Simulation summary

formula & symmetry & method & average distance d$_{avg}$ from Sn to the 8 nearest atoms [Å] & average distance d$_{avg}$ from Al to the 8 nearest atoms [Å] \\
\hline
Ag$_6$Cu$_3$Al$_2$Sn$_4$ & C2/m, #12 & rVV10 & 3.177 & 2.864 \\